B1 Co1 Mn1 (101) in No. 69; r²SCAN; surface energy: 2.46 J/m²